According to WC, the (010) monoclinic Pd5Se surface (C2/m) (d_slab = 10.8 Å) (remark: doubtful: it includes the strain energy of another functional's geometry) has a surface energy of 1.25 J/m^2. According to PBEsol, Cd substituting for Cu in wurtzite-stannite Cu2ZnGeS4 (Pmn21) (1 in 8) has a calculated gap between the highest occupied and lowest unoccupied levels of 0.000 eV. At the r2SCAN+D3(BJ) level, monoclinic SSeSn (Pc) shows a cell volume per atom of 29.5 A^3/atom. At the r2SCAN level, a sheet of V2Se3 (C2/m) (2 layers) (remark: doubtful: the average over energy may be far from the value at the Fermi level itself, and can even change the other way) shows an electronic DOS in a window of about ±0.2 eV centered on the Fermi energy of 0.385 states/eV per atom. At the HSE12s level, the (11-20) trigonal Ni3Si4Ti2 surface (P-3m1) (d_slab = 7.6 Å) shows a workfunction of 4.43 eV. According to r2SCAN+D3(BJ)-ATM, the (11-20) rhombohedral In5NP4 surface (R3m) (d_slab = 6.1 Å) has an ionization potential of 5.25 eV. At the r2SCAN level, a neutral Sc-on-Y antisite (ScY) (site 2 of 4) in monoclinic ScSe7Y4 (Cm) (calculated in a cell of 36 atoms) shows an electronic DOS in a window of about ±0.4 eV centered on the Fermi energy of 0.231 states/eV per atom. According to r2SCAN, Ti at the Cu position (TiCu) in stannite-type CdCu2GeTe4 (1 of 8 replaced) (remark: doubtful: the moment doesn't fit the electron count, so bands are partly filled on this k-mesh) has a total spin moment per cell of 1.454 Bohr magnetons and a largest local spin magnetic moment μ_spin of 1.382 Bohr magnetons. At the r2SCAN+SOC level, the (11-20) hexagonal Hf2N4NbZr surface (P-6m2) (d_slab = 7.7 Å) shows a workfunction of 4.05 eV. At the HSE12s level, the (110) Heusler GaNi2Sc surface (d_slab = 8.4 Å) shows a calculated band gap E_g of 0.00 eV. According to HSE06, the neutral Rb vacancy (VRb) in cubic F6KMnRb (F-43m) (calculated in a cell of 36 atoms) has a calculated largest eigenvalue gap in the neighborhood of the Fermi level of 5.135 eV, a calculated gap between the highest occupied and lowest unoccupied levels of 0.000 eV, a total spin moment per cell of 11 Bohr magnetons and a largest local spin magnetic moment μ_spin of 2.736 Bohr magnetons. At the r2SCAN level, monoclinic Ba2InPt2 (C2/c) shows a calculated band gap E_g of 0.00 eV. At the BEEF-vdW level, the (110) cubic BaCaInZn surface (F-43m) (d_slab = 5.5 Å) shows an electronic DOS in a window of about ±0.2 eV centered on the Fermi energy of 0.931 states/eV per atom. According to LDA, a neutral Se-on-Te antisite (SeTe) in orthorhombic SeTeW (Pmmn) (calculated in a cell of 24 atoms) has a calculated largest eigenvalue gap in the neighborhood of the Fermi level of 0.800 eV and a calculated gap between the highest occupied and lowest unoccupied levels of 0.800 eV. According to MS-PBEl, a neutral Nb vacancy in NbPdGe (P-62m) (27-atom cell, from the pure elements) (remark: doubtful: it includes the strain energy of another functional's geometry) has a formation energy E_f of 1.23 eV. According to r2SCAN, Ga2Al2P3As (Cmm2) has a cell volume per atom of 20.9 A^3/atom. At the BEEF-vdW level, Ta3CuAu2Zn6 (Cmmm) shows an electronic DOS in a window of about ±0.4 eV centered on the Fermi energy of 0.389 states/eV per atom and a ΔH_mix relative to TaCuZn2 (P4/mmm) and TaAuZn2 (P4/mmm) of -5.651 meV/atom. According to OFR2, the neutral Ca vacancy (VCa) (9-fold site) in hexagonal Bi3Ca5O12 (P-62m) (40-atom supercell, elemental reference states) (remark: doubtful: it includes the strain energy of another functional's geometry) has a formation energy E_f of 6.15 eV. According to PET-MAD-S 1.6 (machine-learned potential), the (001) triclinic Mo9Ta2 surface (P-1) (d_slab = 13.6 Å) has a surface energy of 3.42 J/m^2. According to HSE06, a neutral Au-on-Zn antisite in Y2AuZn (P4/mmm) (32-atom cell) has an electronic DOS in a window of about ±0.4 eV centered on the Fermi energy of 0.491 states/eV per atom. At the r2SCAN+D3(BJ) level, In substituting for Ge in BeHgGeSe4 (I-4) (1 in 5) (remark: doubtful: it includes the strain energy of another functional's geometry) shows an energy of substitution of 0.28 eV. At the PBEsol level, HfSnGe2O8 (Cmmm) (remark: without LO-TO splitting) shows a highest-frequency Γ mode without LO–TO splitting of 792 cm^-1. At the PET-OMat-S (machine-learned potential) level, a neutral P-on-In antisite (site 5 of 7) in In7N2PAs4 (Imm2) (28-atom cell, from the pure elements) shows a formation energy E_f of 0.39 eV. At the r2SCAN+rVV10+SOC level, orthorhombic Ir2NbTa4W3 (Amm2) (remark: doubtful: it includes the strain energy of another functional's geometry) shows a heat of formation of -0.28 eV atom⁻¹.